Calculated properties

At the DFT (PBEsol) level, In4GaAlN6 (Cm) (+2% uniaxial strain along [001]) shows a calculated electronic band gap of 0.3 eV.
According to DFT-LDA, MoHfN2 (P-6m2) (-1% axial strain in the [1-100] direction) has a density of states within about 0.2 eV of the Fermi energy of 0.279 states/eV per atom and an average Fermi velocity of 2.471 10⁵ m/s.